First-principles data

formula & space group & system & measured & theory & remark & result \\
\hline
Al6PAs3Sb2 & Pmm2 & - & - & PBEsol+D3 & doubtful & hole conductivity effective mass (directional harmonic mean) 0.265 m_e \\
TaNbO$_{5}$ & Pmc2$_{1}$ & -3% uniaxial strain along [100] & - & DFT-PBE & - & hole conductivity effective mass (directional harmonic mean) 1.636 m_e \\
Sc2GaAlN4 & R3m & at 9 GPa & - & mBJ & - & hole conductivity effective mass (directional harmonic mean) 0.861 m_e \\
ordered In$_{0.25}$Ga$_{0.25}$Al$_{0.5}$N & No. 111 & - & - & SCAN & - & hole conductivity effective mass (directional harmonic mean) 0.511 m_e \\
InGa$_{2}$AlO$_{6}$ & Cm & - & - & DFT-PBEsol & doubtful & hole conductivity effective mass (directional harmonic mean) 1.905 m_e \\
Mo2S3Se & P3m1 & -2% uniaxial strain along [0001] & - & PBE+D2 & - & hole conductivity effective mass (directional harmonic mean) 0.684 m_e \\
GePtS2Se2 & P2/m & - & - & rVV10 & doubtful: the gap is so narrow that the bands may be inverted & hole conductivity effective mass (directional harmonic mean) 0.161 m_e \\
RbCs₂AsBr₆ & Fm-3m & +1% (001) biaxial strain & - & DFT (r2SCAN) & - & hole conductivity effective mass (directional harmonic mean) 1.221 m_e; E$_{strained}$ − E$_{unstrained}$ 0.850 meV atom⁻¹; average in-plane stress (σ$_{xx}$ + σ$_{yy}$)/2 (tensile > 0) 0.388 GPa \\
WSe2 & - & sheet & - & DFT-PBEsol & - & hole conductivity effective mass (directional harmonic mean) 0.440 m_e; in-plane ⟨Y$_{2D}$⟩ 125.9 N/m \\
SnSi$_{5}$Ge$_{6}$ & Cm & - & - & DFT-PBEsol & doubtful: the gap is so narrow that the bands may be inverted & hole conductivity effective mass (directional harmonic mean) 0.120 m_e \\
MoSeTe & P$\bar{6}$m2 & - & - & DFT (LDA) & doubtful & hole conductivity effective mass (directional harmonic mean) 0.948 m_e \\
K$_{2}$VNbO$_{6}$ & Fm$\bar{3}$m & - & - & DFT (LDA) & doubtful & hole conductivity effective mass (directional harmonic mean) 1.379 m_e \\
Be$_{2}$GaN$_{2}$Cl & P$\bar{6}$m2 & - & - & mBJ & doubtful & hole conductivity effective mass (directional harmonic mean) 0.830 m_e \\
CdZnSSe & P3m1 & on the lattice of HgZnSSe & - & DFT-PBEsol & - & hole conductivity effective mass (directional harmonic mean) 0.289 m_e \\
MgSc$_{2}$HfO$_{6}$ & P$\bar{3}$m1 & - & - & DFT (r2SCAN) & doubtful & hole conductivity effective mass (directional harmonic mean) 5.258 m_e \\
Zr2S3Se & - & sheet & - & DFT (r2SCAN) & - & hole conductivity effective mass (directional harmonic mean) 0.253 m_e \\
cubic rubidium hexafluorosilicate & - & - & - & DFT (r2SCAN) & doubtful & hole conductivity effective mass (directional harmonic mean) 9.242 m_e \\
Al$_{3}$PAsSb & P3m1 & - & - & DFT-PBE & - & hole conductivity effective mass (directional harmonic mean) 0.256 m_e \\
antiferrodistortive strontium titanate & - & +3% uniaxial strain along [001], other dimensions held & - & DFT-PBEsol & doubtful & hole conductivity effective mass (directional harmonic mean) 1.648 m_e \\
Zn$_{3}$CdF$_{8}$ & Pm$\bar{3}$m & - & - & DFT-PBEsol & - & hole conductivity effective mass (directional harmonic mean) 2.331 m_e \\
La$_{2}$ScAlO$_{6}$ & C2/m & +3% biaxial strain in the (100) plane & - & DFT-PBEsol & - & hole conductivity effective mass (directional harmonic mean) 1.671 m_e; E$_{strained}$ − E$_{unstrained}$ 23.17 meV atom⁻¹; average in-plane stress (σ$_{xx}$ + σ$_{yy}$)/2 (tensile > 0) 9.887 GPa \\
Rh2O3(II)-type indium oxide & - & - & - & DFT-PBE & doubtful & hole conductivity effective mass (directional harmonic mean) 2.233 m_e \\
GaPO$_{4}$ (gallium phosphate) & I$\bar{4}$ & - & - & PBE+D3(BJ) & doubtful & hole conductivity effective mass (directional harmonic mean) 4.129 m_e \\
Ba$_{2}$SrZr$_{3}$O$_{9}$ & P$\bar{3}$m1 & - & - & WC & - & hole conductivity effective mass (directional harmonic mean) 1.216 m_e \\
SrAl$_{2}$ZrO$_{6}$ & R32 & - & - & SCAN & doubtful & hole conductivity effective mass (directional harmonic mean) 1.779 m_e \\
TiO2-II & Pbcn & +0.8% uniaxial strain along [001] & unstrained TiO2 (anatase, I41/amd): hole mass 0.8 m_e & optB88-vdW & - & hole conductivity effective mass (directional harmonic mean) 1.097 m_e; E$_{strained}$ − E$_{unstrained}$ 0.537 meV atom⁻¹; σ$_{uniaxial}$ (tensile > 0) 2.070 GPa \\
Ga$_{2}$Al$_{3}$P$_{3}$As$_{2}$ & R3m & -0.75% biaxial strain in the (0001) plane & - & PBEsol+D3 & - & hole conductivity effective mass (directional harmonic mean) 0.236 m_e \\
Mg$_{2}$PCl & R3m & - & - & PBE+D3(BJ) & doubtful & hole conductivity effective mass (directional harmonic mean) 0.373 m_e \\
InGa$_{2}$YN$_{4}$ & P$\bar{4}$2m & - & - & DFT-PBE & - & hole conductivity effective mass (directional harmonic mean) 1.641 m_e; Hill-averaged shear modulus G$_{H}$ 49.59 GPa; Hill-averaged Young's modulus 132.4 GPa; C11 170.1 GPa; C12 111.8 GPa \\
Ba2YInSe5 & Cmc21 & - & - & DFT-PBE & - & hole conductivity effective mass (directional harmonic mean) 0.509 m_e \\
GaAl2N3 & P3m1 & +1.5% shear strain between [11-20] and [1-100] & - & DFT (r2SCAN) & doubtful & hole conductivity effective mass (directional harmonic mean) 0.654 m_e \\
InAlO$_{3}$ & I4/mcm & - & - & DFT (r2SCAN) & doubtful & hole conductivity effective mass (directional harmonic mean) 2.193 m_e \\